DFT results

| Formula | System | Method | Remark | E_vac − E_F [eV] |
|---|---|---|---|---|
| ordered W0.5Mo0.5O3 | sheet, +2% biaxial strain in its plane | DFT-PBE | doubtful | 8.6 |